Calculated properties

With DFT-r2SCAN, we obtain for Pb$_{2}$CdS$_{3}$ (space group Immm, orthorhombic) (-0.8% (001) biaxial strain) an average high-frequency dielectric constant of 11.62 and an orientationally averaged refractive index in the long-wavelength limit of 3.408. Calculations on VAlO$_{4}$ (space group F-43m, cubic) with EV93 yield an average high-frequency dielectric constant of 2.504, an orientationally averaged refractive index in the long-wavelength limit of 1.582 and a refractive index difference n$_{e}$ − n$_{o}$ of 0.000. With DFT-PBEsol, we obtain for HfZr2GeC4 (space group P3m1) (remark: doubtful) an average high-frequency dielectric constant of 15.49, a κ$_{l}$,avg (300 K) of 36.18 W/(m·K), a κ$_{L}$ perpendicular to c at 300 K of 46.31 W/(m·K), a c-axis lattice thermal conductivity at 300 K of 15.93 W/(m·K), a κ$_{l}$,avg (300 K, no isotope scattering) of 41.98 W/(m·K) and an orientationally averaged refractive index in the long-wavelength limit of 3.936. Calculations on cubic ZrO2 (space group Fm-3m) with DFT-r2SCAN yield an average high-frequency dielectric constant of 5.320, an orientationally averaged refractive index in the long-wavelength limit of 2.307 and a refractive index difference n$_{e}$ − n$_{o}$ of 0.000. In the lab, it shows an electronic permittivity of 4.8 (cubic) and a refractive index of 2.16 (cubic). In the lab, ZrO2 (baddeleyite, P21/c) shows a size of the birefringence of 0.07 (greatest minus least index). Calculations on AgSrO$_{2}$ (space group C2/m, monoclinic) (uniaxial [001] strain of +1.2%) with DFT-r2SCAN (remark: doubtful) yield an average high-frequency dielectric constant of 9.073 and an orientationally averaged refractive index in the long-wavelength limit of 3.012. With DFT-PBEsol, we obtain for SrSiF (space group R-3m, rhombohedral) (remark: doubtful) an average high-frequency dielectric constant of 8.811 and an orientationally averaged refractive index in the long-wavelength limit of 2.968. With r²SCAN+D3(BJ)-ATM, we obtain for Ac2NOBr (space group I-4m2) an average high-frequency dielectric constant of 4.787 and an orientationally averaged refractive index in the long-wavelength limit of 2.188. Calculations on ordered Mg$_{0.25}$Hg$_{0.25}$Zn$_{0.5}$Te$_{0.25}$Se$_{0.75}$ (space group Cm, monoclinic) with DFT-PBEsol (remark: doubtful) yield an average high-frequency dielectric constant of 8.150 and an orientationally averaged refractive index in the long-wavelength limit of 2.855.